## c-In₂O₃, magnesium dopant on an indium site (Mg_In), charge 0, spin 1/2, on the In site with 6 O at a mean 2.19 Å, about C2 symmetry, nucleus: In with 6 O at 2.17 to 2.23 Å, 2.23 Å from the atom with the most spin, mean of 2 alike
HSE results
remark: a lower, rearranged state exists; the isotropic part lacks core polarization
A_iso(¹¹⁵In): -62.2 MHz
anisotropic ¹¹⁵In hyperfine interaction constant b (A∥ = a + 2b): -1.53 MHz